Simulation summary

the gas-phase protolysis MoO2Cl2 + CH3SH → MoO2(CH3S)Cl + HCl by ωB97X-D3(BJ) → Mo–Cl bond distance (reacting bond, first reactant) 2.24 Å, Mo-Cl Mayer BO (reacting bond, reactant 1) 1.00, net charge on the Mo atom in reactant 1 by Hirshfeld partitioning 0.89 e, separation between the H and S atoms of the second reactant's reacting bond 1.34 Å, MBO of the reacting H–S bond in reactant 2 0.98